α-germanium telluride (R3m), Ta-for-Ge substitution
functional: r2SCAN+rVV10 with HSE06 band edges
remark: spin-orbit coupling matters here, and is left out; less sure for a partly filled d or f shell; a charge may not be stable; this method missed its lab check
(3+/2+) defect level above the top of the valence band: 0.18 eV
(3+/2+) defect level below the bottom of the conduction band: 0.54 eV
(2+/+) defect level above the top of the valence band: 0.20 eV
(2+/+) defect level below the bottom of the conduction band: 0.52 eV

O_i in a-In-Ga-Zn-O (In:Ga:Zn = 4:2:3), at a site where it rests at charge 0 as a peroxide ion, with O bonded to Zn at 1.91 Å, Zn at 2.05 Å, and O bonded to In at 2.13 Å, In at 2.28 Å, In at 2.52 Å
functional: HSE06
remark: a learned potential made the glass; not checked against measurements, and a related check on crystals missed; one site in one model
(0/2-) defect level above the top of the valence band: 1.80 eV

N_Se–V_Se complex with the vacancy across the layer in free-standing monolayer 2H-WSe2
functional: rev-vdW-DF2
remark: such values missed their lab check
(+/0) defect level above the top of the valence band: 0.44 eV
(+/0) defect level below the bottom of the conduction band: 1.15 eV
CTL (+1/0) w.r.t. vacuum: -4.87 eV
(0/-) defect level above the top of the valence band: 1.43 eV
(0/-) defect level below the bottom of the conduction band: 0.17 eV
CTL (0/-1) w.r.t. vacuum: -3.89 eV

gallium phosphide, Co-for-Ga substitution, energetically preferred configuration in each charge state
functional: HSE06
remark: not checked against measurements
(0/-) defect level above the top of the valence band: 0.11 eV
d(E_T − E_V)/dp, 0/-1 level: 4 meV/GPa
pressure coefficient of E_C − ε(0/-1): -24 meV/GPa
measured: GaP (zincblende, F-43m): defect level above the valence band 0.41 eV (for Co, acceptor)

m-hafnium oxide, defect pair of an interstitial H atom and a F-for-O substitution, O site in a shell of 3 Hf, mean radius 2.08 Å, charge states -1 and -2 with net moments of 1 μB and 0 μB respectively, the -2 state being metastable
functional: HSE06
remark: one charge is never the lowest (negative U); one charge would lose its carrier to a band
(-/2-) defect level above the top of the valence band: 5.75 eV
(-/2-) defect level below the bottom of the conduction band: -0.03 eV

rutile GeO2 (P42/mnm), P on O's site
functional: HSE06
remark: an unsure finite-size correction; the host's gap may be too narrow; not checked against measurements
(5+/3+) defect level above the top of the valence band: 2.02 eV
(5+/3+) defect level below the bottom of the conduction band: 1.79 eV

YAG (Y3Al5O12) (Ia-3d), interstitial Zn
functional: DD-RSH-CAM
remark: a lower state may be missing; a charge may not be stable; the host's gap may be too wide; this method missed its lab check
(2+/+) defect level above the top of the valence band: 6.75 eV
(2+/+) defect level below the bottom of the conduction band: 1.34 eV
(+/0) defect level above the top of the valence band: 6.88 eV
(+/0) defect level below the bottom of the conduction band: 1.21 eV

beta-silicon nitride (P63/m), interstitial Al atom
functional: HSE06
remark: a lower state may be missing; a charge may not be stable; the carriers may be the host's own; the host's gap may be too narrow; this method missed its lab check
(3-/4-) defect level above the top of the valence band: 5.42 eV
(3-/4-) defect level below the bottom of the conduction band: 0.35 eV

cassiterite (tin dioxide), defect pair of a vacant O site and a F-for-O substitution, energetically preferred configuration in each charge state
functional: r2SCAN
remark: the pair may not be bound; its two charges lie on unlike sites or axes; not checked against measurements
(3+/+) defect level above the top of the valence band: 1.03 eV
d(E_T − E_V)/dp, +3/+1 level: 2 meV/GPa
pressure coefficient of E_C − ε(+3/+1): 51 meV/GPa

silicon, Se–vacancy pair, net magnetization 2 μB (q = 0), 1 μB (q = -1)
functional: r2SCAN
remark: the spin is unsure; one charge would lose its carrier to a band; this method missed its lab check
(0/-) defect level above the top of the valence band: 0.82 eV
(0/-) defect level below the bottom of the conduction band: -0.04 eV

single-atom Au adsorbate on the S face of unsupported Janus 2H MoSSe monolayer
functional: r2SCAN+rVV10+SOC
remark: such values missed their lab check
(+/0) defect level above the top of the valence band: 0.48 eV
(+/0) defect level below the bottom of the conduction band: 1.12 eV
CTL (+1/0) w.r.t. vacuum: -5.34 eV
(0/-) defect level above the top of the valence band: 1.78 eV
(0/-) defect level below the bottom of the conduction band: -0.19 eV
CTL (0/-1) w.r.t. vacuum: -4.03 eV

C (Fd-3m), Mn on C's site, in its lowest form at each charge
functional: DD-r2SCAN
(+/0) defect level above the top of the valence band: 1.61 eV
d(E_T − E_V)/dp, +1/0 level: -1 meV/GPa
pressure coefficient of E_C − ε(+1/0): 6 meV/GPa

3C-silicon carbide, In-for-C substitution
functional: r2SCAN with HSE06 band edges
remark: an unsure finite-size correction; this method missed its lab check
(3+/2+) defect level above the top of the valence band: 0.56 eV
(3+/2+) defect level below the bottom of the conduction band: 1.67 eV

indium antimonide, Mg-for-In substitution
functional: HSE06 + a hydrogenic model with r2SCAN's band mass
remark: an unsure finite-size correction; spin-orbit coupling matters here, and is left out; this method missed its lab check
(0/-) defect level above the top of the valence band: 0.02 eV
(0/-) defect level below the bottom of the conduction band: 0.35 eV
measured: InSb (F-43m): defect level above the valence band 0.0099 eV (for Mg, acceptor)

an extra Co atom in amorphous CaMgSi2O6, mean over cells' lowest sites
functional: r2SCAN
remark: not checked against measurements; a learned potential made the glass
(3+/2+) defect level above the top of the valence band: 0.45 eV
(2+/+) defect level above the top of the valence band: 2.86 eV
(+/0) defect level above the top of the valence band: 3.41 eV
(0/-) defect level above the top of the valence band: 3.92 eV

interstitial O in amorphous In2O3, at a site where it rests at charge 0 as a peroxide ion, with O bonded to In at 2.18 Å, In at 2.49 Å, In at 2.54 Å, and O bonded to In at 2.11 Å, In at 2.36 Å, In at 2.45 Å
functional: HSE06
remark: a learned potential made the glass; not checked against measurements, and a related check on crystals missed; one site in one model
(0/2-) defect level above the top of the valence band: 0.92 eV

cubic yttrium oxide, Zn-for-Y substitution, Wyckoff 24d, CN = 6 (O), d_avg = 2.28 Å
functional: r2SCAN with HSE06 band edges
remark: the carriers may be the host's own; a charge may not be stable; the host's gap may be too narrow; the carriers probably lie mostly on the host's atoms; this method missed its lab check
(-/3-) defect level above the top of the valence band: 5.34 eV
(-/3-) defect level below the bottom of the conduction band: 0.31 eV

amorphous SiOCN with 11% H and one added Cu atom, mean of per-cell minimum-energy sites
functional: DD-PBE0 on r2SCAN geometries
remark: not checked against measurements; the glass is a bond-switching model
(2+/+) defect level above the top of the valence band: 1.21 eV
(+/-) defect level above the top of the valence band: 4.14 eV

cubic Sc2O3 (Ia-3), Cr on Sc's site, on the 8a site with 6 O neighbours at a mean 2.12 Å
functional: r2SCAN with HSE06 band edges
remark: less sure for a partly filled d or f shell; the carriers may be the host's own; a charge may not be stable; the host's gap may be too narrow; this method missed its lab check
(3+/2+) defect level above the top of the valence band: 0.48 eV
(3+/2+) defect level below the bottom of the conduction band: 5.21 eV

trigonal yttrium oxyfluoride, As-for-F substitution
functional: r2SCAN with HSE06 band edges
remark: an unsure finite-size correction; the host's gap may be too narrow
(4+/2+) defect level above the top of the valence band: 2.69 eV
(4+/2+) defect level below the bottom of the conduction band: 3.95 eV

cubic BAs (F-43m), vacancy of B next to interstitial H, in its lowest form at each charge
functional: HSE06
remark: not checked against measurements
(0/-) defect level above the top of the valence band: 0.65 eV
d(E_T − E_V)/dp, 0/-1 level: -11 meV/GPa
pressure coefficient of E_C − ε(0/-1): 4 meV/GPa

Co_Te in free-standing monolayer 2H-MoTe2
functional: dielectric-dependent range-separated hybrid r2SCAN
remark: such values missed their lab check
(+/0) defect level above the top of the valence band: 0.54 eV
(+/0) defect level below the bottom of the conduction band: 1.36 eV
CTL (+1/0) w.r.t. vacuum: -4.86 eV
(0/-) defect level above the top of the valence band: 1.28 eV
(0/-) defect level below the bottom of the conduction band: 0.62 eV
CTL (0/-1) w.r.t. vacuum: -4.12 eV

alpha-arsenic triselenide, interstitial Cl atom
functional: DD-RSH-CAM
remark: a lower state may be missing; this method missed its lab check
(+/-) defect level above the top of the valence band: 0.91 eV
(+/-) defect level below the bottom of the conduction band: 1.28 eV

HZO (P21), Y-for-Zr substitution, atomically ordered alloy
functional: r2SCAN with HSE06 band edges + a polaron self-interaction correction
remark: a charge may not be stable; less sure for a partly filled d or f shell; the host's gap may be too narrow; the carriers probably lie mostly on the host's atoms; this method missed its lab check
(0/-) defect level above the top of the valence band: 0.76 eV
(0/-) defect level below the bottom of the conduction band: 4.94 eV